Formula, Space group, Case, Functional, Remark, Ionization potential [eV], experiment
BaH2 (barium hydride), Pnma, "(100)-oriented surface, 13.3 Å film", DFT-PBEsol, -, 4.6, -
orthorhombic KCNS(010) slab, -, 6.6 Å film, DFT-PBE, -, 6.1, -
Sn2GeSeTe2, P3m1, "(11-20) surface, 6.4 Å film", DFT (LDA), -, 4.9, -
Bi1 Sb1 Se2 Te1, R3m, "isolated sheet, 1 layer", HSE06@PBE, -, 5.8, -
ZrSnO4 (zirconium tin oxide), I41/amd, "(001)-oriented surface, 3.4 Å film", PBE0@PBE, -, 7.4, -
cristobalite-like GeSe2(110) slab, I-42d, 6.1 Å film, DFT (r2SCAN), -, 5.9, -
CdHgSe2, P3m1, "(11-20) surface, 6.6 Å film", DFT (LDA), -, 5.9, -
Ga3P2As, P3m1, "(11-20) surface, 3.9 Å film", DFT-PBE, -, 5.4, -
ordered In0.5Al0.5N(11-20) slab, P3m1, 9.9 Å film, DFT-PBE, -, 5.2, -
Sn3S2Te3Se, -, sheet, hybrid DFT (HSE06), doubtful, 5.9, -
low cristobalite (SiO2), -, "(001)-oriented surface, 5.2 Å film", DFT (LDA), -, 8.3, SiO2 (amorphous): ionisation energy = 9.4 eV
Bi1 Sb2 Sc1 Te6, -, isolated sheet, DFT (LDA), doubtful, 5.1, -
B1 Ga1 N1 Sb1(11-20) slab, R3m, 3.5 Å film, DFT-PBEsol, -, 4.9, -
ordered MoSe0.25S1.25Te0.5, -, isolated sheet, DFT-PBEsol, doubtful, 5.4, -
ordered PbS0.5Se0.5(11-20) slab, R-3m, 4.2 Å film, PBE+rVV10L, -, 4.8, -
ordered SnS0.5Se1.5, Cm, "isolated sheet, 1 layer", PBEsol+D3, doubtful, 6.2, -